Calculated properties

BaCrN3 (P21/m) / r²SCAN / elastic tensor component C46: 1.3 GPa
ScHf3N2 (P-3m1, no. 164) / r²SCAN / elastic tensor component C11: 320 GPa / elastic tensor component C12: 47.7 GPa / elastic tensor component C13: 93.9 GPa / elastic tensor component C33: 316 GPa / elastic tensor component C44: 44.6 GPa / elastic tensor component C14: 35.0 GPa
RbAsSe2 (C2/c, no. 15) / r2SCAN+rVV10 / elastic tensor component C11: 26.6 GPa / elastic tensor component C12: 9.0 GPa / elastic tensor component C13: 11.0 GPa / elastic tensor component C22: 28.0 GPa / elastic tensor component C23: 11.4 GPa / elastic tensor component C33: 25.9 GPa
VCrC (P21/c, no. 14) / r²SCAN / elastic tensor component C11: 371 GPa / elastic tensor component C12: 94.5 GPa / elastic tensor component C13: 116 GPa / elastic tensor component C22: 367 GPa / elastic tensor component C23: 121 GPa / elastic tensor component C33: 399 GPa
La4Ir2S (C2/m, no. 12) / r²SCAN / elastic tensor component C44: 18.9 GPa / elastic tensor component C55: 18.5 GPa / elastic tensor component C66: 12.9 GPa / elastic tensor component C15: 0.7 GPa / elastic tensor component C25: -2.5 GPa / elastic tensor component C35: -1.0 GPa
Ag6GeO4(SeO4) (I41/amd, no. 141) / r²SCAN / elastic tensor component C11: 96.4 GPa / elastic tensor component C12: 64.3 GPa / elastic tensor component C13: 65.6 GPa / elastic tensor component C33: 107 GPa / elastic tensor component C44: 27.2 GPa / elastic tensor component C66: 24.9 GPa
C18H36La2O18S6 (P-1, no. 2) / r2SCAN+rVV10 / elastic tensor component C11: 30.3 GPa / elastic tensor component C12: 14.2 GPa / elastic tensor component C13: 19.7 GPa / elastic tensor component C22: 41.5 GPa / elastic tensor component C23: 21.8 GPa / elastic tensor component C33: 71.9 GPa
HfIn2Ga (I4/mmm, no. 139) / r²SCAN / elastic tensor component C11: 160 GPa / elastic tensor component C12: 90.9 GPa / elastic tensor component C13: 49.5 GPa / elastic tensor component C33: 171 GPa / elastic tensor component C44: 63.6 GPa / elastic tensor component C66: 90.9 GPa
Ca5MnO6 (C2/m, no. 12) / r2SCAN+U / elastic tensor component C46: 2.8 GPa
Y4N2Te2Se (C2/m) / r²SCAN (remark: elastically unstable) / elastic tensor component C11: 86.7 GPa / elastic tensor component C12: 29.5 GPa / elastic tensor component C13: 23.4 GPa / elastic tensor component C22: 131 GPa / elastic tensor component C23: 29.7 GPa / elastic tensor component C33: 106 GPa
Sr2CaAg2 (P4/mbm, no. 127) / r²SCAN / elastic tensor component C11: 42.2 GPa / elastic tensor component C12: 18.7 GPa / elastic tensor component C13: 23.9 GPa / elastic tensor component C33: 37.1 GPa / elastic tensor component C44: 17.2 GPa / elastic tensor component C66: 14.5 GPa
BiMgNi2O6 (R3) / r2SCAN+U / elastic tensor component C15: 1.8 GPa
BiP5 (P21/m, no. 11) / r²SCAN / elastic tensor component C46: -9.3 GPa
LaIn4 (Imma, no. 74) / r²SCAN / elastic tensor component C44: 25.5 GPa / elastic tensor component C55: 23.3 GPa / elastic tensor component C66: 30.8 GPa
CuB4O7 (Cmcm) / r²SCAN / elastic tensor component C11: 484 GPa / elastic tensor component C12: 128 GPa / elastic tensor component C13: 155 GPa / elastic tensor component C22: 295 GPa / elastic tensor component C23: 115 GPa / elastic tensor component C33: 504 GPa
Th3SnN3 (C2/m) / r²SCAN / elastic tensor component C11: 158 GPa / elastic tensor component C12: 87.8 GPa / elastic tensor component C13: 72.7 GPa / elastic tensor component C22: 174 GPa / elastic tensor component C23: 85.6 GPa / elastic tensor component C33: 144 GPa